Calculated properties

BaGaHSn (11-20) (P3m1) (thickness t = 6.8 Å) was studied in HISS+SOC (remark: doubtful: the cells may differ in a second way, such as a distortion that only some of them made, so their differences needn't come from the stated change), where its theoretical lowest direct band-gap energy E_dir equals 0.793 eV. Within PET-OMAD-S (machine-learned potential), a neutral missing Zn atom (v_Zn) in HgSeTe2Zn2 (I-4m2) (relative to the pure elements, supercell of 30 atoms) is found to have a formation energy E_f of 2.0 eV. Within r²SCAN, a (100) slab of PdTa8 (t ≈ 10 Å, outermost Ta atoms replaced with V) is found to have a DOS near E_F (about ±0.2 eV) of 1.105 states/eV per atom, a near-E_F spin polarization of 14.69 % and a maximum local spin moment of 2.328 μ_B. Within PET-MAD-S 1.6 (machine-learned potential), Cu2Au6In (Immm) is found to have a formation energy from the elements of 0.0 eV atom⁻¹.